When N_O in a-InGaZnO4 (parent site O, CN = 4: Ga (1.91 Å), In (2.14, 2.26, 2.33 Å)) is calculated with r2SCAN meta-GGA (remark: a learned potential made the glass; not checked against measurements, and a related check on crystals missed; one site in one model), the reaction energy Er for occupying the vacant O site from ½N2 (charge state going from 0 to -1, electron chemical potential at the CBM, negative if downhill) is -0.02 eV and the reaction energy Er for occupying the vacant O site from ½N2 (charge state going from +2 to -1, electron chemical potential at the CBM, negative if downhill) is 0.52 eV.